Calculated properties

Formula, Symmetry, Functional, Calculated band gap [eV]
BeIr₂YB₂, #65, r²SCAN, 0.00
LuSCl, #59, HSE, 3.93
FeRbSi₂O₆, #1, r²SCAN+U, 3.55
HfUPa, #194, r²SCAN, 0.00